First-principles data

Formula	Symmetry	System	Functional	Result
Cu	Fm-3m, no. 225	pair of substitutional iridium (replacing copper) and interstitial carbon atoms, 108-site supercell, pair separation 4.08 Å, 1 common host neighbor, C coordinated by 6 Cu	r2SCAN	change in relaxation volume upon pair formation -0.1 Å^3; maximum host-atom displacement 0.15 Å; Bader charge on Ir -0.69 e; closest Ir-Cu contact 2.53 Å; off-center displacement of Ir 0.04 Å; Bader charge on C -0.93 e
NiAl	Pm-3m, no. 221	Ru_Ni–O_Ni pair (with O off-center), structure type: CsCl, supercell: 108 sites, pair distance: 3.37 Å, site-to-site distance: 4.05 Å, shared host neighbors: 3, O coordination: 4 Al + 1 Ni	r2SCAN	change in relaxation volume upon pair formation -0.1 Å^3; maximum host-atom displacement 0.29 Å; Bader charge on Ru -3.01 e; closest Ru-Al contact 2.51 Å; off-center displacement of Ru 0.01 Å; Bader charge on O -1.71 e